Calculated properties

When Pt₇In (Fm3̄m) is calculated with HISS, the K_0 is 256 GPa.